Computed values

Ir(111), with a quarter layer of O in fcc hollows (2×2), surface Ir atom (bonded to 9 Ir, and to Cl of the adsorbate; 1.2 Å below the adsorbate-free surface's top heavy atom) beside intact adsorbed SiCl4, coverage 0.98 per nm²; r2SCAN on r2SCAN+rVV10 geometries (remark: at best metastable, as a reacted form is lower); Ir Bader charge (ground state) 0.00 e; Bader charge of Ir with the core hole (hole charge included) -0.15 e
the reaction AlF* + H* → Al* + HF* on Al/Ni-terminated NiAl(110); RPBE//rev-vdW-DF2 (remark: this method puts whole depositions too far uphill); reaction energy at infinite separation of the adsorbed species 2.36 eV
amorphous In-Zn oxide (In:Zn = 1:1), In atom (bonded to 5 O; 3.75 Å from the defect) at an O vacancy (charge +2; the missing O was bonded to 2 In and 2 Zn; nearest metals Zn at 2.1 Å, In at 2.3 Å, In at 2.5 Å, Zn at 3.0 Å and Zn at 3.1 Å); LAK on r2SCAN geometries (remark: such values missed their lab check, which had only other elements; a learned potential made the glass); C_Q (e²qQ/h) of ¹¹⁵In -99 MHz
low-density amorphous InGaZnO4 (5.24 g/cm³), In atom (bonded to 5 O; to 4 O without the defect; 3.65 Å from the defect) at an O vacancy holding one H (charge -1; as H on metal; the missing O was bonded to 1 In, 1 Ga and 1 Zn; nearest metals Zn at 1.6 Å, Ga at 2.1 Å, In at 2.7 Å, In at 3.6 Å and In at 3.7 Å); r²SCAN (remark: such values missed their lab check, which had only other elements; a learned potential made the glass; metals trap two of the electrons, and in HSE06 such forms are almost never as stable as charge +1; includes a lasting rearrangement of the glass); C_Q (e²qQ/h) of ¹¹⁵In 358 MHz; quadrupolar asymmetry parameter η_Q 0.42
dehydrated amorphous SiO2 with strained, exposed Si sites and 1.4 free OH/nm², surface Si atom (bonded to 3 O, and to F of the adsorbate; 0.9 Å below the adsorbate-free surface's top heavy atom) beside reacted NF3 (split into FNO (with O from the slab, with no bond to the surface) and 2 × F (on Si)), adsorption density 0.69 nm⁻²; HSE06 ΔSCF on r2SCAN+rVV10 geometries (remark: its lab check passed, but had no case like this; one small patch, and a learned potential made the glass; the surface is metastable, as it has a lower form; other products may be lower); silicon 2p3/2 ionisation energy referred to the adsorbate-free surface's vacuum level after calibration against a single measured line 109.22 eV; Si 2p3/2 CLS relative to the substrate component 0.37 eV
amorphous mixed oxide of indium, gallium and zinc in the atomic proportions 1:1:4, O atom (neighbours Ga at 1.90 Å (which has 4 O), Zn at 1.94 Å (4 O), Zn at 1.98 Å (3 O), Zn at 2.05 Å (3 O); 3.17 Å from the defect) at an O vacancy (charge 0; the missing O was bonded to 4 Zn; nearest metals Zn at 1.5 Å, Zn at 1.8 Å, Zn at 1.9 Å, Zn at 3.2 Å and Zn at 3.3 Å), 1 eV broadening applied, energy calibrant: measured ZnO peak; r2SCAN with a full core hole (remark: not checked against measurements; a learned potential made the glass); O K-edge XANES peak height (absolute cross section, peak 1 of 4) 1.07 Mb; O K-edge XAS intensity at the top of peak 2 of 4 (as a cross section) 0.89 Mb; maximum cross-section of the 3rd of 4 peaks in the O K-edge absorption spectrum 0.95 Mb; σ_abs at the 4th of 4 O K-edge maxima 0.40 Mb
solid Zr2(NMe2)8, molecular crystal, space group C2/c, Z = 2 in the primitive cell, hypothetical structure based on the Hf analogue; PBE0-D4//rev-vdW-DF2 (remark: the same calculation in rev-vdW-DF2 missed its lab check on differences between like compounds; melting and decomposition are ignored; this method overstates metal-organics' vapor pressures, on average over tenfold; a very soft mode may overstate the entropy and pressure); log10 of the vapor pressure in Pa at -25 °C 4.7; log10 of the vapor pressure in Pa at 25 °C 7.3; log10 of the vapor pressure in Pa at 75 °C 9.2; sublimation temperature T_sub at a vapour pressure of 1 mmHg 213 K
gas-phase ion-pair formation e⁻ + AlEt2Cl → AlEtCl⁻ + C2H5⁺ + e⁻; CCSD(T)//ωB97X-D3(BJ) (remark: not checked against measurements); 0 K thermochemical threshold energy 9.76 eV
calcium difluoride (CaF2) (Fm-3m, #225), fluorite, sheared on the (001) plane in the [110] direction, all other stresses relaxed to zero; GGA-PBEsol (remark: not checked against measurements; in r2SCAN an instability sets in before the peak); engineering shear strain γ_m corresponding to the stress maximum 24.5 %
pristine Mo(110), reaction MoCl5 → MoCl4* + Cl* at a full inhibitor layer of pyrrole (bound by pyrrole → C4H4N* + ½ H2; 4.6 per nm²), less one molecule per cell,, simulation cell cross-section 1.54 nm²; optB88-vdW//r2SCAN+rVV10 (remark: not checked against measurements; other bonds change too; the inhibitors move aside, over an unknown barrier); energy change of reaction from isolated reactants to adsorbed products -3.18 eV
vapor-phase conversion of TiBr4 and SiCl4 into TiBr3Cl and SiBrCl3 by exchange of ligands; transition-state theory with Eckart tunneling on ωB97M-V//ωB97X-D3(BJ) (remark: not checked against measurements); log10 k_HPL at 100 °C (k in cm³/molecule/s) -32.9; log10 k_HPL at 200 °C (k in cm³/molecule/s) -29.0; log10 k_HPL at 300 °C (k in cm³/molecule/s) -26.4; log10 k_HPL at 400 °C (k in cm³/molecule/s) -24.6
the reaction CH2CHCH2* → CH2CHCH* + H* on Co/Si-terminated CoSi(100) precovered with 13.7 Si per nm², 1.17 nm² cell; harmonic transition-state theory on RPBE//rev-vdW-DF2 (remark: the surface itself rearranges; the layer rearranges into a higher form than its reference, and a lower one may exist; the barrier may be far too high, as the path may not begin at the reactant's lowest pose); log10 k_fwd (s⁻¹) at 200 °C -3.9; log10 k_fwd (s⁻¹) at 300 °C -0.7; log10 k_fwd (s⁻¹) at 400 °C 1.5
Σ7 (111) twist grain boundary in fcc Au; r²SCAN; nearest-neighbor Au-Au distance (shortest) 2.73 Å
the reaction Al(C2H5)(acac)* → Al(acac)* + C2H5* on Al/Sc-terminated Al3Sc(111), acac: acetylacetonate; RPBE//rev-vdW-DF2; transition-state energy relative to the adsorbed reactant 0.55 eV
amorphous WO3 slab with a surface OH density of 4.1 per nm², modeling the native oxide on tungsten, reaction MoCl5 → MoCl4* + Cl* at a full inhibitor layer of butylphosphonic acid (bound by BuPO3H2 + OH* → PC4H10O3* + H2O; 1.4 per nm²), simulation cell cross-section 1.46 nm²; r2SCAN+rVV10 (remark: not checked against measurements; from a constrained structure, not a true saddle; one patch of a glass that a learned potential made); transition-state energy referenced to the reactants at infinite separation -0.71 eV; activation barrier from the adsorbed state 0.24 eV; ΔE_TS, inhibited minus uninhibited surface, each at its best site 0.03 eV
OH-terminated amorphous HfO2 (6.7 OH nm⁻²), reaction Hf(NMe2)4 → HfC8H24N4(H)* (in which the surface's O-H bond parts, with what it took from the surface in brackets; Hf(NMe2)4 = tetrakis(dimethylamido)hafnium) at a full inhibitor layer of pyrrole (bound by pyrrole + OH* → C4H4N* + H2O; 3.3 per nm²), simulation cell cross-section 1.19 nm²; rev-vdW-DF2//r2SCAN+rVV10 (remark: not checked against measurements; from a constrained structure, not a true saddle; one patch of a glass that a learned potential made; the top may be a constrained point on the way into the layer); transition-state energy referenced to the reactants at infinite separation -0.46 eV; ΔE_TS, inhibited minus uninhibited surface, each at its best site 1.42 eV